Simulation summary

Compound; Space group; Method; Remark; ΔH_mix relative to BaSbAs2 (C2/m) and BaSbP2 (C2/m) [meV per atom]
BaSbAsP; C2, #5; HSEsol; doubtful: it includes the strain energy of another functional's geometry; 9.681